DFT results

We ran rev-vdW-DF2 on the reaction Ni(iPr-dad)2* → Ni(CH3CH(CH3)NCHCHNC(CH3)CH3)(iPr-dad)* + H* on Ni/Si-terminated NiSi(111) precovered with 3.9 Cl per nm² (1.54 nm² cell, iPr-dad: 1,4-diisopropyl-1,4-diazabutadiene) (remark: the layer rearranges into a higher form than its reference, and a lower one may exist; the search may have missed a lower arrangement of the layer) and found that its C–H distance in the transition state, breaking bond is 1.61 Å, its rigid-slab imaginary frequency at the first-order saddle point, given as a positive number is 456 cm-1, its net charge on the adsorbate at the saddle point (Bader partitioning) is -0.37 e and its change in forward activation energy on including zero-point energy is -0.19 eV. We ran LAK + Landauer transport on Cl substituting for Al at the Σ5 (310)[001] symmetric tilt grain boundary in θ-CuAl2 (2.2 solute atoms per nm²) (remark: the same calculation in r2SCAN missed its lab check on pure metals' clean boundaries; may include another fault beside the boundary; may not be converged) and found that its ΔRA relative to the clean boundary is 0.32 fΩ m², its ASR (area-specific resistance) is 0.844 fΩ m², its mean reflection coefficient for electrons is 43.4 % and its Landauer conductance per unit area is 0.5142 ×10¹⁵ S/m². We ran harmonic transition-state theory on RPBE//rev-vdW-DF2 on the reaction Ru(EtCp)(dmpd)* → Ru(CH3C(CH2)CHC(CH2)CH2)(EtCp)* + H* on Ru(10-15) precovered with 5.9 CO per nm² (1.69 nm² cell, dmpd: 2,4-dimethylpentadienyl) (remark: any barrier to entering the layer is left out; may be too fast, as any rise to the separated fragments isn't counted) and found that its decadic logarithm of the reactive sticking coefficient at 300 °C in the absence of blocking by the layer is -13.7. We ran r²SCAN+rVV10 on GaN(10-10), with one F on each top Ga and one H on each top N, after replacing 3.0 N per nm² by 3 F each (0.99 nm² cell) (remark: a rebuilt layer, which a real surface needn't reach; from a provisional projection) and found that its average Ga-N back-bond ICOHP before surface modification (bonds that stay intact, surface Ga that receives 1 added F) is -5.65 eV and its post-modification mean ICOHP of surviving back bonds to N at surface Ga bonded to 1 added F is -5.74 eV. We ran r²SCAN on HSE06 geometries on a W(Hf)-S(O) pair in monoclinic HfO2 (charge -1, spin 3/2, on the O site with 3 Hf at a mean 2.08 Å, about C1 symmetry) and found that its total net spin on hafnium atoms is 0.17 electrons, its total net spin on oxygen atoms is 0.61 electrons, its total net spin on sulfur atoms is 0.08 electrons and its total net spin on tungsten atoms is 2.13 electrons. We ran BEEF-vdW on rev-vdW-DF2 geometries on an ordered monolayer of the sulfonic acid C18H38O3S (R-SO3H → RSO3* + ½ H2, R = octadecyl) on adsorbate-free Rh(111) surface (remark: this kind of calculation missed its lab check) and found that its most favourable monolayer density in terms of energy per molecule (of 3.22, 4.02 and 4.6) is 3.22 molecules/nm². When an O atom (bonded to 1 In and 2 Ga; 3.71 Å from the defect) at an O vacancy holding one H (charge +1; as H on metal; the missing O was bonded to 1 In and 2 Ga; nearest metals Ga at 1.9 Å, In at 2.2 Å, Ga at 2.4 Å, Ga at 2.9 Å and Ga at 3.5 Å) in amorphous InGaO_x (In/Ga = 1/1) is calculated with DFT-r2SCAN (remark: not checked against measurements; a learned potential made the glass; without the cell's charged background, about 0.2 eV higher per unit of positive charge; with the core hole its sign may differ), the initial-state ΔBE(O 1s) vs. the O mean in the defect-free film is 0.26 eV and the initial-state O 1s core-level shift (CLS) from the same atom's binding energy in the pristine structure is 0.02 eV. We ran optB88-vdW//rev-vdW-DF2 on chd adsorbed on Mo(110) precovered with 2.3 acac per nm² (1.75 nm² cell, acac: acetylacetonate, chd: 1,3-cyclohexadiene) (remark: the same calculation in rev-vdW-DF2 missed its lab check on clean surfaces; the layer has a lower arrangement that the search missed; the clean surface's cell may differ in width) and found that its weakening of adsorption relative to the clean surface (positive if weaker) is 1.15 eV.